DFT results

r2SCAN meta-GGA gives Ge13C (space group Imm2) a V/N of 21.1 Å³ per atom. sX-LDA gives BaLuCuCoO5 (space group #99) (remark: doubtful: the run may have ended in a false, metastable or unconverged electronic or spin state) a net magnetization of 0.45 Bohr magnetons per atom. DFT (PBEsol) gives Ta4RuAu (space group P4/mmm) a ΔEf of -0.08 eV/atom. rVV10 gives Cr2Br7Cl (space group #8) (remark: without LO-TO splitting) a highest optical phonon frequency at Γ of 304 cm-1. WC predicts that Zr5Se8 (space group #166) (remark: doubtful: it includes the strain energy of another functional's geometry) has a ΔEf of -1.46 eV/atom. GW (G0W0@HSE06) gives NaCuBrI (space group #156) a calculated smallest direct gap of 3.352 eV. r2SCAN meta-GGA predicts that SrSi2-type BaSi2 has a lowest ω_opt(Γ) (< 0 if imaginary) of 58.56 cm-1. DFT (PBEsol) predicts that Mn2FePtNi8 (space group #8) has a lowest ω_opt(Γ) (< 0 if imaginary) of 108.3 cm-1. DFT-LDA gives LiOsCl6 (space group #148) a largest single-site spin moment (m_max) of 1.741 Bohr magnetons. PET-OMat-S (machine-learned potential) predicts that Sn5SiN8 (space group R-3m) has a bulk modulus B of 168 GPa. r2SCAN meta-GGA predicts that HfZr2VN4 (space group Cm) (+1.5% uniaxial strain along [100], other dimensions held) has a net magnetization of 0.00 Bohr magnetons per atom. HSE06 hybrid DFT predicts that Bi3GaS3Te3 (space group #6) has a calculated smallest direct gap of 1.232 eV and a median photon energy hν for optical transitions of 3.535 eV. EV93 predicts that TiIrO3 (space group R3c) has a net magnetization of 0.20 Bohr magnetons per atom. Experiment gives unstrained CdTe (β, F-43m) a band gap of 1.44 eV (300 K). DFT (PBEsol) predicts that cinnabar CdTe (under +1.5% shear between [11-20] and [1-100]) (remark: doubtful: the gap is so narrow that the bands may be crossed or inverted) has a calculated E_gap of 0.11 eV. r2SCAN meta-GGA predicts that Zr4VC4 (space group #87) has a bulk modulus B of 184 GPa. PET-OMat-S (machine-learned potential) gives Mo6AlSi (space group P4/mmm) (on the lattice of Fe6AlSi) an elastic stiffness constant C44 of 150.5 GPa and a Poisson's ratio (Hill) of 0.449. r2SCAN meta-GGA gives chalcopyrite CuTlTe2 a mass density of 6.907 g cm⁻³, a mean nearest-neighbor separation of 2.660 Å, a length of lattice vector a of 6.305 Å, a unit-cell parameter c of 12.65 Å and a mean bond length between the Tl site and its 4 nearest neighbours of 2.912 Å. SOGGA gives MgTi2O4 (space group Fd-3m) (-2.4% biaxial strain in the (111) plane) a V/N of 10.4 Å³ per atom. rSCAN predicts that Ti2ZnGa (space group P4/mmm) (+3.6% biaxial strain in the (001) plane, other dimensions held) has a near-Fermi-level density of states (DOS, window half-width ≈ 0.2 eV) of 0.873 states/eV per atom, an elastic strain energy of 28.42 meV/atom and a direction-averaged in-plane stress σip (positive for tension) of 7.691 GPa. LDA+U gives 1T-Gd2CCl2 a net magnetization of 2.80 Bohr magnetons per atom. N12 gives C2H4S2 (space group #33) (under 1.5 GPa pressure) a calculated smallest direct gap of 2.179 eV. MS-PBEl gives Cu3Ag (space group #59) a near-Fermi-level density of states (DOS, window half-width ≈ 0.2 eV) of 0.331 states/eV per atom. HSE06 hybrid DFT gives ReSnTeS2Se (space group #8) (-3% biaxial strain parallel to (010)) a near-Fermi-level density of states (DOS, window half-width ≈ 0.4 eV) of 0.284 states/eV per atom. Stillinger-Weber (force field) gives Hg4STe3 (space group #156) (remark: without LO-TO splitting) a highest optical phonon frequency at Γ of 315 cm-1.